First-principles data

When an (110)-oriented 180° domain boundary in polar orthorhombic ZrO2, space group Pca2_1 (with the tetragonal pattern reversed and the polar layers shifted by half a cell) is calculated with r2SCAN+rVV10 (remark: not checked against measurements), the domain-wall energy is 549.2 mJ/m², the barrier for rigid one-step wall motion, O staying in its cation tetrahedron is 224.9 mJ/m², the 0 K critical field Ec for uniform domain wall translation without oxygen leaving its cation tetrahedron is 52 MV/cm, the ΔP across the wall (O staying in its cation tetrahedron) is 107.4 μC cm⁻² and the excess length normal to the domain wall is 2 pm.